First-principles data

formula; symmetry; method; remark; result; experiment
potassium platinum sulfide (KPt2S3); R-3m, #166; r²SCAN, of the electrons alone; -; index of refraction (n) 2.747; -
thorium rhodium silicide (ThRhSi3); I4mm, #107; isotropic Eliashberg theory in PBEsol; -; superconducting T_c within the isotropic approximation to Eliashberg theory 0.3 K; superconducting temperature = 1.76 K (tI10)
strontium zirconium oxide (Sr2ZrO4); Pbca, #61; r²SCAN; -; r2SCAN-calculated ε_inf 3.84; -
intermetallic YCoGa5; P4/mmm, #123; r²SCAN; -; "density 6.96 g/cc; energy above the convex hull of competing phases -1 meV per atom; cohesive energy 3.74 eV atom⁻¹; electronic density of states at the Fermi level N(E_F) 0.26 per eV per atom"; -
intermetallic SrSnBi2; P4/mmm, #123; r²SCAN; -; formation enthalpy -0.42 eV atom⁻¹; -
O4 Sb1 V1; C2/c, #15; r²SCAN; -; ε_inf 5.99; -
KAuTe; Pmma; r²SCAN; -; ε_inf 5.47; -
sodium aluminum sulfide (NaAlS2); I4/mcm, #140; r²SCAN; -; ε_s 11.0; -
holmium zinc titanium oxide (Ho2ZnTiO6); Pmc21, #26; HSE; 4f levels left out; calculated minimum vertical gap between the valence and conduction bands 4.84 eV; -
intermetallic Li2PdBe; F-43m, #216; r²SCAN; -; "density 4.46 g/cc; electronic density of states at the Fermi level N(E_F) 0.284 per eV per atom"; -
intermetallic NbPtSn; P63mc, #186; r²SCAN; -; "density 12.47 g/cc; cohesive energy 5.51 eV atom⁻¹; electronic density of states at the Fermi level N(E_F) 0.79 per eV per atom"; -
Ba1 Sb3 Te4; Pm-3m, #221; GGA-PBEsol; -; "density 6.32 g/cc; electronic density of states at the Fermi level N(E_F) 0.68 per eV per atom"; -